Calculated properties

[r2SCAN meta-GGA] YNiBC (P4/nmm): 4d-projected local density of states at the Fermi level per eV per yttrium atom = 0.20, 3d-projected local density of states at the Fermi level per eV per nickel atom = 0.21, 2p-projected local density of states at the Fermi level per eV per boron atom = 0.10, 2p-projected local density of states at the Fermi level per eV per carbon atom = 0.082
[r2SCAN+rVV10] La2MgGaSe5 (Cmc2_1): Drude plasma frequency = 2.24 eV, rms Fermi velocity ⟨v_F²⟩^(1/2) = 4.56 ×10⁵ m/s, interconnect figure of merit ρλ = 50.9 ×10⁻¹⁶ Ω m², min. plasma freq. = 0.61 eV, maximum plasma frequency = 3.62 eV, electrical resistivity times electron mean free path (ρ·λ) for transport along the best axis = 20.8 ×10⁻¹⁶ Ω m²
[r2SCAN meta-GGA] TiVCr (Cmcm): number of electrons in occupied 3d states per Ti atom = 2.9, normalized first moment of the occupied Ti 3d projected density of states about EF = -1.53 eV, number of electrons in occupied 3d states per V atom = 4.0, normalized first moment of the occupied V 3d projected density of states about EF = -1.38 eV, number of electrons in occupied 3d states per Cr atom = 5.2, normalized first moment of the occupied Cr 3d projected density of states about EF = -1.60 eV
[r2SCAN shifted to the HSE06 gap+SOC] Na3Bi2ScO6 (C2/m): static index of refraction (electronic only) = 2.25, optical permittivity ε_opt = 5.07, 589 nm refractive index = 2.39, zero-frequency electronic birefringence Δn(0) = 0.217, birefringence Δn at 589 nm = 0.246, photon energy hν at the 1 per micron onset of direct absorption = 3.06 eV